DFT results

RPBE+D3 predicts that the AlAs2In2P (010) surface (#8) (slab thickness = 4.2 Å) has a calculated smallest direct gap of 1.895 eV. DFT (r2SCAN) gives Ge4Si4Ta2TiW (#21) a formation energy of -0.22 eV per atom.